BaCoO2 (P3121) was studied in DFT-HSE06, where its computed band gap equals 2.61 eV. Within DFT-PBE, Sc$_3$RhPt$_2$Sn$_3$ (P$\bar{6}$2m) is found to have a computed band gap of 0.00 eV.